{"compound": "Co_6/α-cristobalite SiO2(101), F coverage 4.9 per nm²", "system": "most stable cluster geometry obtained, surface reaction not included", "method": "HSE06+D3(BJ)//r2SCAN+rVV10", "remark": "the same calculation in r2SCAN+rVV10 missed its lab check; rests on an intact structure that is metastable against reacting with the surface; the program warned about an electronic state", "dissociation energy into adsorbed 4-atom and 2-atom clusters [eV]": 3.13}
{"compound": "Pt ad-cluster of 6 atoms on Ag(111)", "system": "most stable cluster geometry obtained, surface reaction not included", "method": "RPBE", "remark": "the same calculation in r2SCAN+rVV10 missed its lab check; rests on an intact structure that is metastable against reacting with the surface; the program warned about an electronic state", "dissociation energy into adsorbed 4-atom and 2-atom clusters [eV]": 1.98}
{"compound": "Ni ad-cluster of 6 atoms on Cu(100)", "system": "most stable cluster geometry obtained, surface reaction not included", "method": "r2SCAN+rVV10", "remark": "this method missed its lab check; a larger cell may hold a lower, longer shape", "dissociation energy into adsorbed 4-atom and 2-atom clusters [eV]": 0.95}
{"compound": "6-atom Sn cluster on the bare, p(2×2)-reconstructed Si(100) surface with buckled dimers", "system": "most stable cluster geometry obtained, surface reaction not included", "method": "GGA-PBEsol", "remark": "the same calculation in r2SCAN+rVV10 missed its lab check; a larger cell may hold a lower, longer shape; the flat form isn't level", "dissociation energy into adsorbed 4-atom and 2-atom clusters [eV]": 0.42, "dissociation energy into adsorbed 3-atom and 3-atom clusters [eV]": -0.01}
{"compound": "a 6-atom Mn cluster on monolayer MoS2", "system": "lowest form found, unreacted with the surface", "method": "GGA-PBEsol", "remark": "the same calculation in r2SCAN+rVV10 missed its lab check; rests on an intact structure that is metastable against reacting with the surface", "dissociation energy into adsorbed 4-atom and 2-atom clusters [eV]": 1.88, "dissociation energy into adsorbed 3-atom and 3-atom clusters [eV]": 1.30}
{"compound": "adsorbed Cu 6-mer on O-modified Mo(110) (2×1 adlayer, θ = 1/2, threefold-coordinated sites)", "system": "most stable cluster geometry obtained, surface reaction not included", "method": "GGA-PBEsol", "remark": "the same calculation in r2SCAN+rVV10 missed its lab check; a larger cell may hold a lower, longer shape; rests on an intact structure that is metastable against reacting with the surface", "dissociation energy into adsorbed 4-atom and 2-atom clusters [eV]": 0.17}
{"compound": "a 6-atom Ir cluster on β-Si3N4(10-10) with 4.5 NH2 and 4.5 NH per nm²", "system": "lowest form found, unreacted with the surface", "method": "r2SCAN+rVV10", "remark": "this method missed its lab check; may include a change of the surface itself; an atom lies within the surface; rests on an intact structure that is metastable against reacting with the surface", "dissociation energy into adsorbed 4-atom and 2-atom clusters [eV]": 3.94, "dissociation energy into adsorbed 3-atom and 3-atom clusters [eV]": 3.78}
{"compound": "supported Ru_6 cluster on 1L HfS2 (1T polytype)", "system": "most stable cluster geometry obtained, surface reaction not included", "method": "r2SCAN+rVV10", "remark": "this method missed its lab check; a much lower form may have been missed; a larger cell may hold a lower, longer shape; rests on an intact structure that is metastable against reacting with the surface; the flat form isn't level", "dissociation energy into adsorbed 4-atom and 2-atom clusters [eV]": 0.23}
{"compound": "cluster of 6 Ta atoms on a WS2 monolayer", "system": "most stable cluster geometry obtained, surface reaction not included", "method": "HSE06+D3(BJ)//r2SCAN+rVV10", "remark": "the same calculation in r2SCAN+rVV10 missed its lab check; a much lower form may have been missed; rests on an intact structure that is metastable against reacting with the surface", "dissociation energy into adsorbed 4-atom and 2-atom clusters [eV]": 5.53}
{"compound": "supported Co_6 cluster on bare β-phase Mo2N(001)", "system": "most stable cluster geometry obtained, surface reaction not included", "method": "r2SCAN+rVV10", "remark": "this method missed its lab check; rests on an intact structure that is metastable against reacting with the surface; the slab's magnetism may be an artefact; a cluster changed between flat and heaped in this method; the flat form isn't level", "dissociation energy into adsorbed 4-atom and 2-atom clusters [eV]": 0.62, "dissociation energy into adsorbed 3-atom and 3-atom clusters [eV]": 0.37}
{"compound": "Rh ad-cluster of 6 atoms on Ru(0001)", "system": "most stable cluster geometry obtained, surface reaction not included", "method": "GGA-PBEsol", "remark": "the same calculation in r2SCAN+rVV10 missed its lab check; a larger cell may hold a lower, longer shape", "dissociation energy into adsorbed 4-atom and 2-atom clusters [eV]": 1.42}
{"compound": "a 6-atom Ru cluster on TiN(111), with a full layer of O in the places of the next N", "system": "lowest form found, unreacted with the surface", "method": "RPBE", "remark": "the same calculation in r2SCAN+rVV10 missed its lab check; rests on an intact structure that is metastable against reacting with the surface; an idealized termination", "dissociation energy into adsorbed 4-atom and 2-atom clusters [eV]": 5.25}
{"compound": "a 6-atom Mo cluster on Rh(111)", "system": "lowest form found, unreacted with the surface", "method": "r2SCAN+rVV10", "remark": "this method missed its lab check; rests on an intact structure that is metastable against reacting with the surface; the program warned about an electronic state; the slab's magnetism may be an artefact", "dissociation energy into adsorbed 4-atom and 2-atom clusters [eV]": 1.17}